Computed values

Crystal; Space group; Case; Functional; Remark; Result
tetragonal Sr2Ca2AsBiO; I4mm, tetragonal; ε_biax = +3% in the (110) plane; r2SCAN; -; volume 28 Å³/atom
orthorhombic Ag2FeSc6; Amm2, orthorhombic; ε_biax = +0.8% in the (010) plane; MACE-MPA-0 (machine-learned potential); doubtful; "energy relative to the unstrained cell 0.401 meV/atom; mean in-plane stress, positive in tension 0.371 GPa"
cubic InBa; Pm-3m, cubic; -; HSE06; -; "density of states within about 0.4 eV of the Fermi level 0.643 states/eV per atom; energy relative to the P-1 structure 57.78 meV/atom"
orthorhombic ordered Hf0.75Ti0.25TaSi; Amm2, orthorhombic; +2% biaxial strain parallel to (001), zero out-of-plane strain; HSE06; -; theoretical band gap 0.0 eV